When Ni3IrRu4 in Fmm2, #42 is calculated with r²SCAN, the electronic DOS in a window of about ±0.2 eV centered on the Fermi energy is 1.178 states/eV per atom.
When MoWO5 in Amm2 is calculated with vdW-DF-cx, the electronic DOS in a window of about ±0.2 eV centered on the Fermi energy is 0.360 states/eV per atom, the spin polarization near the Fermi level is -8.88 % and the largest atomic spin magnetic moment is 0.597 μB.